According to PBEsol, LiLaZn₄Ge₄ in P4mm, No. 99 has a mass per unit volume of 6.161 g/cm3, a ⟨dNN⟩ of 2.604 Å, a lattice parameter along the a axis of 4.231 Å, a c-axis length of 10.51 Å and an average Zn-site bond length (first coordination sphere) of 2.536 Å.

At the HSE06@PBE level, LiNCO in R3m, No. 160 shows a calculated minimum direct energy gap of 6.387 eV.

At the MACE-MPA-0 (machine-learned potential) level, PtMn₃ in Pm-3m, No. 221 (keeping the PtNi₃ lattice) shows a polycrystalline longitudinal elastic wave velocity vl of 5.138 km s⁻¹, an isotropic aggregate VS of 3.081 km s⁻¹ and a θD from elastic constants of 440.6 K.

At the PBEsol level, BaSrZrSnO6 in F-43m (+1.6% biaxial strain in the (001) plane, other dimensions held) shows a strain energy per atom of 7.968 meV atom⁻¹ and an average in-plane stress (tensile positive) of 5.745 GPa.